Simulation summary

Calculations on the etch step *WOF3 + *F → WOF4(g) (the W is an adatom, and takes F from the terrace) on W(110) with 3.5 F/nm² on the terrace (1.13 nm^2 surface supercell) with r²SCAN+rVV10 (remark: not checked against measurements; a higher saddle may lie on the way) yield a reaction barrier of 0.95 eV, a reverse activation barrier relative to an intermediate of 0.24 eV and an overall barrier height with desorption, max(E_j − E_i) for state j after state i of 4.26 eV.
With rev-vdW-DF2//r²SCAN+rVV10, we obtain for the reaction O-H* + Mo(NtBu)2(NMe2)2 → O-Mo(NtBu)2(NMe2)* + HNMe2 (Mo(NtBu)2(NMe2)2 = bis(tert-butylimido)bis(dimethylamido)molybdenum) on hydroxylated (-111) surface of monoclinic ZrO2, with 4.5 bridging OH groups per nm² (simulation cell cross-section 1.33 nm²) (remark: r2SCAN+rVV10 missed its lab check on barriers; a lower path may exist; includes a rearrangement of the surface) a ΔE‡ (from the adsorbed state) of 0.55 eV.